Simulation summary

According to DFT (PBEsol), beta-GaAlO3 [No. 12] (uniaxial strain ∥ [010]: +3%) has a mean electron effective mass of 0.29 m_e.

At the PBE+D3(BJ) level, monoclinic Hf2ZrS6 [No. 12] ((001) in-plane biaxial strain of -0.5%) (remark: doubtful) shows a mean electron effective mass of 0.55 m_e.

According to DFT (LDA), orthorhombic dicesium trisulfide (Cs2S3) [No. 36] has a mean electron effective mass of 0.60 m_e.

According to DFT (PBE), Zn2SnGeO6 [R3] (+2.25% biaxial strain in the (0001) plane, other dimensions held) has a mean electron effective mass of 0.17 m_e.

According to PBE+D3(BJ), hexagonal ordered In0.5Ga0.5S0.5Se0.5 [No. 187] has a mean electron effective mass of 0.13 m_e.

At the DFT (PBE) level, tetragonal Pb3ZrHf2O9 [No. 99] shows a mean electron effective mass of 0.31 m_e.

At the DFT (PBEsol) level, monoclinic Bi2TaSbO8 [No. 8] ((010) in-plane biaxial strain of +1.5%) shows a mean electron effective mass of 1.02 m_e.

According to PBEsol+D3, defect chalcopyrite CdAl2S4 [I-4] (+2.4% biaxial strain in the (110) plane) has a mean electron effective mass of 0.26 m_e.

At the DFT (PBEsol) level, orthorhombic BaMgOS [No. 63] shows a mean electron effective mass of 0.49 m_e.

According to r²SCAN+rVV10, orthorhombic Sc2AlN3 [No. 71] ((001) in-plane biaxial strain of -3%) has a mean electron effective mass of 0.33 m_e.

At the DFT (PBE) level, trigonal Ga2AlPAs2 [No. 156] shows a mean electron effective mass of 0.06 m_e.

According to DFT (r2SCAN), a nanosheet of antimony sulfide (Sb2S3) has a mean electron effective mass of 0.21 m_e.

At the DFT (PBEsol) level, SnHfO4 [P-421m] shows a mean electron effective mass of 0.39 m_e.

At the mBJ level, tetragonal KMgYN2 [No. 115] (P = 3 GPa) shows a mean electron effective mass of 0.44 m_e.

According to optB88-vdW, tetragonal Sr2TiSnO6 [No. 123] (remark: doubtful) has a mean electron effective mass of 0.69 m_e.

According to r²SCAN+rVV10, rhombohedral SnHfO3 [No. 148] ((0001) in-plane biaxial strain of +1.5%) has a mean electron effective mass of 0.99 m_e.

At the PBE+D3 level, a nanosheet of In4Ga2Se5S (biaxial strain ε_∥ = +0.75%) shows a mean electron effective mass of 0.19 m_e.

At the DFT (r2SCAN) level, monoclinic zinc pyroarsenate (Zn2As2O7) [No. 12] shows a mean electron effective mass of 0.30 m_e.

According to vdW-DF-cx, rhombohedral ordered InGa0.5Al0.5O3 [No. 146] has a mean electron effective mass of 0.21 m_e.

At the GLLB-SC level, rhombohedral KInBrI [No. 160] (P = 1.5 GPa) shows a mean electron effective mass of 0.47 m_e.

According to DFT (PBE), monoclinic Ta3VO10 [No. 6] ((001) in-plane biaxial strain of +1.6%) (remark: doubtful) has a mean electron effective mass of 3.15 m_e.

At the MS2 level, monoclinic ordered Ge0.5Si2.5N4 [No. 6] ((010) in-plane biaxial strain of -3%, no out-of-plane cell relaxation) shows a mean electron effective mass of 0.49 m_e.

At the DFT (r2SCAN) level, HfZrO4 [P-4m2] (-1.6% uniaxial strain along [110]) shows a mean electron effective mass of 0.93 m_e.

According to WC, rhombohedral CaPb3S2Se2 [No. 166] has a mean electron effective mass of 0.17 m_e.

According to DFT (PBE), tetragonal Pb2TiSnO6 [No. 123] (remark: doubtful) has a mean electron effective mass of 0.71 m_e.

According to r²SCAN+D3(BJ), AlB7N8 [Fmm2] (at 0.5 GPa) (remark: doubtful) has a mean electron effective mass of 0.92 m_e.

According to MS2, orthorhombic TiGeO4 [No. 31] (same cell size and shape as SnGeO4) has a mean electron effective mass of 0.42 m_e.

According to DFT (PBE), tetragonal BaPbZr2O6 [No. 123] (remark: doubtful) has a mean electron effective mass of 0.83 m_e.

At the DFT (PBEsol) level, tetragonal LaYAl2O6 [No. 121] ((100) in-plane biaxial strain of +3%) shows a mean electron effective mass of 0.66 m_e.

According to revPBE, orthorhombic sodium metasilicate (Na2SiO3) [No. 36] has a mean electron effective mass of 0.48 m_e.

According to DFT (PBE), cubic lead scandium niobate [No. 225] has a mean electron effective mass of 0.27 m_e.

According to DFT (LDA), tetragonal ordered CsSnCl1.5Br1.5 [No. 99] ((110) in-plane biaxial strain of +1.6%) has a mean electron effective mass of 0.36 m_e.